Simulation summary

At the r²SCAN+rVV10 shifted to the HSE06 gap level, NaTlS3 [Cm] shows a n(0) of 2.49, an ion-clamped dielectric constant of 6.22, a n at 589 nm of 3.01, a birefringence in the long-wavelength limit of 0.394, an optical birefringence at 589 nm of 0.558 and an absorption threshold for vertical transitions at α = 1 μm⁻¹ of 2.13 eV.